DFT results

Compound	Space group	System	Theory	Remark	Cell volume per atom [A^3/atom]
GeSi3	P-6m2	-3% biaxial strain in the (0001) plane	r2SCAN-L	-	19.6
Cd2MnS3	P63mc	+3% biaxial strain in the (11-20) plane	r²SCAN	not the ground state	25.0
Al4Sb3As	R-3m, rhombohedral	under 1.5 GPa	HSE06	-	21.4
La4Ba2SO7	R3m, rhombohedral	-	GAM	-	22.3